Computed values

r2SCAN+rVV10 run on Ag3I2Br [I4/mmm] finished: formation energy per atom = -0.31 eV atom⁻¹
r2SCAN+rVV10 run on NaScSe2 [No. 166] finished: K_0 = 50 GPa
r2SCAN+rVV10 run on CdPoO3 [No. 148] finished: formation energy per atom = -1.14 eV atom⁻¹
r2SCAN+rVV10 run on Sr4C2Cl5 [No. 71] finished: formation energy per atom = -2.03 eV atom⁻¹
DFT (PBE) run on TbRhPtGe [Pna21] (remark: 4f moments left out) finished: magnetic moment = 0.00 μB per atom
r2SCAN+U run on Cr2V3O6 [No. 12] finished: density = 5.26 g cm⁻³, signed distance to the hull of all other phases (positive above) = 127 meV atom⁻¹, electronic DOS g(E_F) = 0.48 per eV per atom
a test of r2SCAN+U's magnetic order (no splitting calculated) run on NiVO(PO4) [C2/c] finished: mean AM spin splitting at the HSE06 level = 0.000 eV
r2SCAN meta-GGA run on Na2La2HgO5 [No. 166] finished: atomic volume = 17.3 Å³/atom
r2SCAN meta-GGA run on SrNp2O6 [No. 15] finished: formation energy per atom = -3.35 eV atom⁻¹
r2SCAN+U run on LiGdW2O8 [No. 13] finished: density = 7.39 g cm⁻³, signed distance to the hull of all other phases (positive above) = -11 meV atom⁻¹
r2SCAN+U run on Ag4Mn3O8 [No. 212] finished: density = 6.53 g cm⁻³, signed distance to the hull of all other phases (positive above) = 50 meV atom⁻¹
r2SCAN+U run on FeScO2(OH)2 [No. 9] finished: largest site-resolved magnetic moment = 3.95 Bohr magnetons, μ_0M_s = 0.00 T, energy of the lowest non-ferromagnetic order relative to the ferromagnetic state = -93.9 meV per magnetic atom
DFT (PBE) run on La2Mo3O12 [No. 21] finished: density = 3.49 g cm⁻³, signed distance to the hull of all other phases (positive above) = 95 meV atom⁻¹, cohesive energy = 6.30 eV atom⁻¹; vs lab value: La2Mo3O12 (tetragonal): density = 4.77 g/cm³ (289 K)
r2SCAN+rVV10 run on Mg5S4Br2 [No. 156], spin-unpolarized finished: atomic volume = 20.6 Å³/atom
r2SCAN meta-GGA run on Sr3Cu2O7 [No. 139] finished: largest site-resolved magnetic moment = 0.08 Bohr magnetons, μ_0M_s = 0.02 T, magnitude of the spin polarisation P at the Fermi energy = 37 %, energy of the lowest non-ferromagnetic order relative to the ferromagnetic state = 15 meV per magnetic atom
r2SCAN+U run on Ra2MnCl6 [No. 164] finished: largest site-resolved magnetic moment = 4.47 Bohr magnetons, μ_0M_s = 0.00 T, energy of the lowest non-ferromagnetic order relative to the ferromagnetic state = -1.4 meV per magnetic atom
r2SCAN meta-GGA run on ScMn6Ga2Ge4 [P6/mmm] finished: formation energy per atom = -0.25 eV atom⁻¹
r2SCAN+D3 run on alpha-V2O5 [No. 59] finished: magnetic moment = 0.00 μB per atom
r2SCAN meta-GGA run on Th4CN3 [No. 221] finished: shear modulus = 91 GPa, Young's modulus = 234 GPa
r2SCAN+U run on LuVO3 [Pnma] finished: spin polarisation of the current along its most favourable direction = 0.0 %, maximal altermagnetic spin-splitting energy = 0.00 eV, average altermagnetic spin splitting = 0.000 eV, altermagnetic (AM) stabilisation energy ΔE = min(E_non-AM) − min(E_AM) = -6.3 meV per magnetic atom
HSE06 hybrid DFT run on Cs2GeF6 [Fm-3m] finished: computed VBM–CBM gap = 8.62 eV
DD-r2SCANH with spin-orbit coupling run on AgBiS2 [No. 227] finished: DD-r²SCANH direct–fundamental gap difference E_g,dir − E_g = 0.64 eV
r2SCAN meta-GGA run on beta-Ca3Al2N4 finished: computed direct gap E_g^dir = 2.96 eV
r2SCAN+U run on La2FeReO8 [No. 82] finished: largest site-resolved magnetic moment = 3.85 Bohr magnetons, μ_0M_s = 0.00 T, energy of the lowest non-ferromagnetic order relative to the ferromagnetic state = -0.6 meV per magnetic atom
r2SCAN meta-GGA run on AgMgF5 [No. 74] finished: computed direct gap E_g^dir = 2.02 eV
r2SCAN meta-GGA run on K4Te2(CO3) [No. 164] finished: atomic volume = 26.9 Å³/atom
r2SCAN meta-GGA run on ThVS3 [No. 62] finished: density = 6.15 g cm⁻³, signed distance to the hull of all other phases (positive above) = 2 meV atom⁻¹, cohesive energy = 5.81 eV atom⁻¹
DFT (PBE) run on Li15Gd2Cu3 [No. 123] finished: density = 2.57 g cm⁻³, signed distance to the hull of all other phases (positive above) = 24 meV atom⁻¹, cohesive energy = 2.14 eV atom⁻¹, electronic DOS g(E_F) = 0.48 per eV per atom
r2SCAN meta-GGA run on NpIr2Ge2 [No. 12] finished: largest site-resolved magnetic moment = 3.40 Bohr magnetons, μ_0M_s = 0.00 T, magnitude of the spin polarisation P at the Fermi energy = 0.0 %, energy of the lowest non-ferromagnetic order relative to the ferromagnetic state = -32 meV per magnetic atom
r2SCAN+rVV10 run on TlFeO3 [No. 194] finished: computed direct gap E_g^dir = 1.25 eV
r2SCAN meta-GGA run on CaIn [No. 221] finished: magnetic moment = 0.00 μB per atom
r2SCAN+U run on KMnVO4 [No. 7] finished: formation energy per atom = -2.31 eV atom⁻¹